{"formula": "monoclinic Ba5AsP7", "sg": "Cm", "case": "with the lattice vectors of Ca5AsP7", "xc": "DFT-r2SCAN", "remark": "without LO-TO splitting", "highest zone-center phonon [cm-1]": 556}
{"formula": "TiRh2Al3", "sg": "P4/mmm", "case": "-0.75% biaxial strain in the (001) plane", "xc": "PET-OMat-S (machine-learned potential)", "volume [Å³/atom]": 14.4}
{"formula": "tetragonal Sr5Mg", "sg": "P4/mmm", "xc": "MS1", "density of states within about 0.2 eV of the Fermi level [states/eV per atom]": 1.129}
{"formula": "monoclinic OsRuFe2P8", "sg": "C2/m", "case": "+2% uniaxial deformation along [001], cell otherwise fixed", "xc": "DFT-HSE06", "theoretical band gap [eV]": 1.31}